Computed values

[HSE06 on r2SCAN geometries] amorphous InGaZnO4 (cooled at 270 K/ps), O atom (bonded to 1 In and 2 Ga; 2.90 Å from the defect) at interstitial H (charge -1; as H on metal; nearest metals Ga at 1.6 Å, Zn at 2.3 Å, Zn at 2.5 Å, In at 3.1 Å and Ga at 3.1 Å) (remark: such values missed their lab check; a learned potential made the glass; usually not the lowest form at this charge): ¹⁷O quadrupolar coupling constant C_Q = 4.77 MHz